Au6CuLa8Li [No. 42] by WC (remark: doubtful: it includes the strain energy of another functional's geometry) => enthalpy of mixing ΔH_mix from the Pmm2 end members La4Au3Cu and La4Au3Li -0.464 meV per atom